First-principles data

We ran r²SCAN on the Ga2Se3 analogue of monolayer α-In2Se3 (biaxial strain: +1%, polarization reversal: uniform, lattice: fixed) (remark: not checked against measurements; rough) and found that its barrier out of a deeper well on the path is 26 meV per 5-atom cell.